Compound, System, Functional, Remark, Molecular adsorption energy (negative if bound) [eV]
TiN(111) + 1 ML O (next-layer N sites) + 1/3 ML H (on O), "(1-ethyl-1,4-cyclohexadiene)(ethylbenzene)ruthenium adsorbed, simulation cell cross-section 0.93 nm²", RPBE//r2SCAN+rVV10, not checked against measurements; crowded by its periodic images, 0.50
amorphous SiO₂ with 4.1×10¹⁴ OH/cm², "TiI4 adsorbed on a full inhibitor layer of (dimethylamino)trimethylsilane (bound by SiMe3(NMe2) + H* → SiC3H9* + C2H7N; 2.8 per nm²), less one molecule per cell,, simulation cell cross-section 1.45 nm²", r2SCAN+rVV10, not checked against measurements; one patch of a glass that a learned potential made; the slab has a lower form, -0.56
bare amorphous HfO₂ surface, "bis(ethylcyclopentadienyl)ruthenium adsorbed, simulation cell cross-section 1.19 nm²", r2SCAN+rVV10, crowded by its periodic images; one patch of a glass that a learned potential made, -1.51
bare Mo(110), "AlCl3 adsorbed on a full inhibitor layer of (dimethylamino)trimethylsilane (bound by SiMe3(NMe2) → SiC5H14N* + ½ H2; 2.0 per nm²), less one molecule per cell,, 1.54 nm² cell", r2SCAN+rVV10, not checked against measurements, -3.14
rutile SnO₂(110) bearing 4.7 on-top (terminal) OH and 4.7 bridging OH per square nanometre, "RuO4 adsorbed, simulation cell cross-section 1.29 nm²", optB88-vdW//r2SCAN+rVV10, not checked against measurements; sensitive to the slab's thickness, -0.49
Si(100)-2×1 fully covered by H–Si–Si–NH₂ dimers with the same orientation along the row, "methoxo(methyl)bis(methylcyclopentadienyl)hafnium adsorbed, simulation cell cross-section 1.18 nm²", HSE06-D3(BJ)//r2SCAN+rVV10, not checked against measurements; crowded by its periodic images, -0.91
bare Cu(111), "HfCl4 adsorbed on a full inhibitor layer of p-toluidine (bound by toluidine → C7H8N* + ½ H2; 4.0 per nm²), 1.48 nm² cell", r2SCAN+rVV10, not checked against measurements, -0.35
clean W(110), "WF6 adsorbed on a full inhibitor layer of bis(dimethylamino)dimethylsilane (bound by SiMe2(NMe2)2 → SiC4H12N* + C2H6N*; 1.3 per nm²), simulation cell cross-section 1.48 nm²", rev-vdW-DF2//r2SCAN+rVV10, "not checked against measurements; the inhibitors move aside, over an unknown barrier", -0.54